Computed values

compound  symmetry  system  theory  remark  result
gas-phase dissociative electron attachment e⁻ + WO2(NMe2) → WO(NMe2)⁻ + O  -  -  B2GP-PLYP-D3(BJ)//ωB97X-D3(BJ)  not checked against measurements; a ground state's spin is unsure  E_th (thermochemical, 0 K) 6.60 eV
titanium disilicide  Fddd  V_Si–Br complex, Br with 5 Ti and 9 Si neighbors, including Si vacancy formation, chemical potentials from gaseous Br₂ for Br and the pure element for Si  PBEsol on rescaled r2SCAN geometries  not checked against measurements  solution energy E_sol excluding zero-point energy 1.50 eV; ZPE-corrected solution energy (ZPE from r2SCAN) 1.52 eV
monoclinic gallium sesquioxide  -  calcium diffusing interstitially, path: the lowest for long-range travel along one line, charge +2  r2SCAN  a rival form or path lies close; it may have changed its form; not checked against measurements  migration energy at -2% biaxial strain in the (001) plane 1.245 eV
the reactant complex of the gas-phase protolysis Rh(CH2CHCHCH2)Cp + HCOOH → Rh(CH2CHCHCH2)(HCOO) + CpH  -  singlet  ωB97X-D3(BJ)  -  S_rel (298 K, 1 bar, separated reactants as zero) -154.7 J/(mol K); Hirshfeld fragment charge (first reactant) 0.07 e
gaseous Al(OSiH2OSiH2CH3)(CH3)2  -  -  ωB97X-D3(BJ)  -  molecular dipole moment 1.84 D
Si(OEt)4 adsorbed on amorphous Al2O3 with 7.2 OH per nm²  -  molecular adsorption, coverage 0.45 nm⁻²  rev-vdW-DF2//r2SCAN+rVV10  not checked against measurements; one small patch, and a learned potential made the glass; the surface is metastable, as it has a lower form  E_ad (negative values indicate attraction to the surface) -1.35 eV
Ni(acac)2 adsorbed on Al/Ni-terminated NiAl(110) precovered with 7.3 CH3 per nm²  -  1.64 nm² cell, acac: acetylacetonate  RPBE//rev-vdW-DF2  the same calculation in rev-vdW-DF2 missed its lab check on clean surfaces  adsorption energy, with more negative values meaning stronger binding 0.78 eV
the gas-phase ion-pair formation e⁻ + TaCl4(OPh) → TaCl4⁺ + OPh⁻ + e⁻  -  -  PBE0-D3(BJ)//ωB97X-D3(BJ)  not checked against measurements  E_th (thermochemical, 0 K) 8.19 eV